Computed values

monoclinic MgMn3O(PO4)3 [P2_1/m] by r²SCAN+U shifted to the HSE06 gap → refractive index for 589 nm light polarised at an angle of 12° to the a-axis 1.79, 589 nm refractive index for polarization 24° off the c-axis 1.97, refractive index n_b at 589 nm 1.98
tetragonal strontium calcium bismuth nitride SrCa2BiN [P4/mmm] by r²SCAN+rVV10 shifted to the HSE06 gap → real part of the refractive index at 589 nm with the electric field perpendicular to c 3.41, index of refraction for c-polarized light (589 nm) 3.43
rhombohedral cesium lithium mercury chloride CsLiHg2Cl6 [R-3] by r²SCAN+rVV10 shifted to the HSE06 gap → real part of the refractive index at 589 nm with the electric field perpendicular to c 1.81, index of refraction for c-polarized light (589 nm) 1.77
monoclinic sodium cobalt oxide Na7Co2O6 [Cc] by r²SCAN+U shifted to the HSE06 gap → real part of the refractive index for E ∥ a at 589 nm 1.73, refractive index n_b at 589 nm 1.80, n(589 nm, E ⊥ ab) 1.86
C13H6CrO5 [P-1] by r²SCAN+rVV10 shifted to the HSE06 gap → refractive index for 589 nm light polarised at an angle of 31° to the a-axis 2.00, 589 nm refractive index for polarization 13° off the c-axis 2.28, index of refraction at 589 nm along a principal axis tilted 19° from b 3.28
Cs2KPd3F12 [C2] by r²SCAN shifted to the HSE06 gap → refractive index for 589 nm light polarised at an angle of 24° to the a-axis 1.75, 589 nm refractive index for polarization 57° off the c-axis 2.18, refractive index n_b at 589 nm 2.33
orthorhombic rubidium magnesium cadmium antimonide RbMgCd3Sb3 [Pmm2] by r²SCAN+rVV10 shifted to the HSE06 gap → real part of the refractive index for E ∥ a at 589 nm 4.61, refractive index n_b at 589 nm 4.42, index of refraction for c-polarized light (589 nm) 4.54
trigonal thallium lead bismuth chloride TlPbBiCl6 [P-31c] by r²SCAN+rVV10 shifted to the HSE06 gap → real part of the refractive index at 589 nm with the electric field perpendicular to c 2.08, index of refraction for c-polarized light (589 nm) 2.05
monoclinic Sr2CoWO6 (strontium cobalt tungstate) [C2/m] by r²SCAN+U shifted to the HSE06 gap → refractive index for 589 nm light polarised at an angle of 14° to the a-axis 2.22, refractive index n_b at 589 nm 2.23, 589 nm refractive index for polarization 22° off the c-axis 2.23
rhombohedral Rb-K-In-Pb compound Rb2K3InPb8 [R-3m] by r²SCAN shifted to the HSE06 gap + spin-orbit coupling → real part of the refractive index at 589 nm with the electric field perpendicular to c 2.29, index of refraction for c-polarized light (589 nm) 3.66
monoclinic Ti4O3F9 [C2] by r²SCAN+U shifted to the HSE06 gap → 589 nm refractive index for polarization 17° off the c-axis 1.17, refractive index n_b at 589 nm 1.73, refractive index for 589 nm light polarised at an angle of 36° to the a-axis 1.81
triclinic GdCu(SeO3)2Cl [P-1] by r²SCAN shifted to the HSE06 gap → index of refraction at 589 nm along a principal axis tilted 29° from b 1.82, refractive index for 589 nm light polarised at an angle of 30° to the a-axis 1.92, 589 nm refractive index for polarization 34° off the c-axis 1.98